DFT results

transition-state theory on r²SCAN+rVV10 predicts that the reaction Ru(PhEt)(Et-chd) → Ru(PhEt)* + Et-chd (Ru(PhEt)(Et-chd) = (1-ethyl-1,4-cyclohexadiene)(ethylbenzene)ruthenium) at a full inhibitor layer of acetic acid (bound by AcOH + OH* → C2H3O2* + H2O; 3.4 per nm²) on amorphous SiO2 film surface with an areal OH density of 4.1/nm² (cell footprint 1.45 nm², gas pressure set to 10 Pa) (remark: not checked against measurements; from a constrained structure, not a true saddle; one patch of a glass that a learned potential made; the constraint may raise the top; the slab has a lower form; the true top may be higher; with estimated vibrations) has a log10(r_net / s⁻¹) per site at 150 °C, competing reactions neglected of -30.5, a log10(r_net / s⁻¹) per site at 250 °C, competing reactions neglected of -25.1 and a log10(r_net / s⁻¹) per site at 350 °C, competing reactions neglected of -21.4.